rev-vdW-DF2 predicts that the reaction cyclo[C(CHCH3)CCHCHCH]* → cyclo[C(CHCH3)CCCHCH]* + H* on Si-terminated NiSi2(111) (remark: this method missed its lab check) has an E_TS − E_IS, with the adsorbed reactant as initial state of 1.45 eV.
RPBE//rev-vdW-DF2 predicts that the loss of one H atom from adsorbed CH3CHC(C)O to the Mo(321) surface, leaving CH2CHC(C)O* and H* has an E_TS − E_IS, with the adsorbed reactant as initial state of 0.48 eV.
optB88-vdW//rev-vdW-DF2 predicts that the surface reaction cyclo[CH2CH2CH2CH2CH2](ads) → cyclo[CH2CH2CH2CH2CH](ads) + H(ads) on CoSi(100) with mixed Co/Si termination (remark: the same calculation in rev-vdW-DF2 missed its lab check) has an E_TS − E_IS, with the adsorbed reactant as initial state of 0.77 eV and a transition-state level on the energy profile, with the gas-phase reactant as zero of 0.07 eV.
optB88-vdW//rev-vdW-DF2 predicts that ring cleavage of surface-bound cyclo[CH(O)CHCHCHCH] to give the open-chain species CHCHCHCHCHO* on Ni(111) (remark: the same calculation in rev-vdW-DF2 missed its lab check) has an E_TS − E_IS, with the adsorbed reactant as initial state of 0.66 eV.
optB88-vdW//rev-vdW-DF2 gives the reaction Ru(C2H5)Cp(CO)2* → Ru(C2H4)Cp(CO)2* + H* on Ru(0001) precovered with 7.5 NH per nm² (cell cross-section 1.59 nm^2) (remark: the same calculation in rev-vdW-DF2 missed its lab check on clean surfaces' barriers) an E_TS − E_IS, with the adsorbed reactant as initial state of 1.06 eV, a transition-state level on the energy profile, with the gas-phase reactant as zero of -0.69 eV and a ΔΔE_TS (covered − clean, each vs. gas phase) of 1.19 eV.
rev-vdW-DF2 gives the decomposition of adsorbed Al(CH3CH(CH2)CH3)2(Me-amd) to adsorbed Al(CH3CH(CH2)CH3)(Me-amd) and CH3CH(CH2)CH3 on the (110) surface of IrAl terminated by aluminum and iridium (Me-amd: N,N'-dimethylacetamidinate) (remark: this method missed its lab check) an E_TS − E_IS, with the adsorbed reactant as initial state of 0.25 eV and a transition-state level on the energy profile, with the gas-phase reactant as zero of -2.08 eV.
optB88-vdW//rev-vdW-DF2 predicts that Nb(CH3)3Cl2* → Nb(CH2)(CH3)2Cl2* + H* on the Si-terminated NbSi2(10-12) surface (remark: the same calculation in rev-vdW-DF2 missed its lab check; the barrier may be too low, as DFT didn't follow the whole path) has an E_TS − E_IS, with the adsorbed reactant as initial state of 0.50 eV and a transition-state level on the energy profile, with the gas-phase reactant as zero of -1.07 eV.
r²SCAN+rVV10//rev-vdW-DF2 gives the reaction Sc(MeCp)3* → Sc(MeCp)2* + (MeCp)* on Al/Sc-terminated Al3Sc(111) (remark: the same calculation in rev-vdW-DF2 missed its lab check; only an estimate, as no saddle converged) an E_TS − E_IS, with the adsorbed reactant as initial state of 0.86 eV and a transition-state level on the energy profile, with the gas-phase reactant as zero of -0.78 eV.
rev-vdW-DF2 predicts that bond cleavage in adsorbed SiHF3 yielding SiF3* + H* on the Mo/Si termination of tetragonal MoSi2(110) (remark: this method missed its lab check; it probably has a faster way to split; DFT didn't follow the whole path; an earlier saddle may be higher) has an E_TS − E_IS, with the adsorbed reactant as initial state of 0.95 eV and a transition-state level on the energy profile, with the gas-phase reactant as zero of -0.15 eV.
rev-vdW-DF2 gives the reaction Al(CH3CH(CH3)O)(C2H5)* → Al(CH3CH(CH3)O)* + C2H5* on Al-terminated γ-TiAl(110) (remark: this method missed its lab check) an E_TS − E_IS, with the adsorbed reactant as initial state of 0.86 eV.
optB88-vdW//rev-vdW-DF2 predicts that the reaction CHCHCCHCH* → CHCHCCH* + CH* on Cu(111) (remark: the same calculation in rev-vdW-DF2 missed its lab check) has an E_TS − E_IS, with the adsorbed reactant as initial state of 2.09 eV.
RPBE//rev-vdW-DF2 gives CH3NCH(ads) → CH2NCH(ads) + H(ads) on Si-terminated IrSi(011) (axes b < a < c) an E_TS − E_IS, with the adsorbed reactant as initial state of 1.55 eV.
r²SCAN+rVV10//rev-vdW-DF2 gives MoO(NH3)(OH)*-to-MoO(H2O)(NH2)* conversion on Mo/N-terminated beta-Mo2N(001) (remark: the same calculation in rev-vdW-DF2 missed its lab check; only an estimate, as no saddle converged) an E_TS − E_IS, with the adsorbed reactant as initial state of 1.48 eV.
optB88-vdW//rev-vdW-DF2 gives the reaction TiCp(NH)* → Ti(Cp)* + NH* on N/Ti-terminated TiN(100) (remark: the same calculation in rev-vdW-DF2 missed its lab check; the saddle has no imaginary mode on a rigid slab) an E_TS − E_IS, with the adsorbed reactant as initial state of 2.43 eV.
r²SCAN+rVV10//rev-vdW-DF2 gives CH2C* → CHC* + H* on Ir(111) already carrying 7.8 × 10¹⁴ O adatoms/cm² (cell cross-section 1.03 nm^2) (remark: the same calculation in rev-vdW-DF2 missed its lab check on clean surfaces' barriers) an E_TS − E_IS, with the adsorbed reactant as initial state of 1.91 eV, a reverse barrier height, E_b,rev, from products at infinite separation on the surface of 0.70 eV and a ΔΔE_TS (covered − clean, each vs. gas phase) of 1.48 eV.
r²SCAN+rVV10//rev-vdW-DF2 gives the reaction NiCl2(a) → NiCl(a) + Cl(a) on δ-Ni2Si(100), Ni termination, b < a < c axis convention (remark: the same calculation in rev-vdW-DF2 missed its lab check) an E_TS − E_IS, with the adsorbed reactant as initial state of 0.22 eV and a transition-state level on the energy profile, with the gas-phase reactant as zero of -3.47 eV.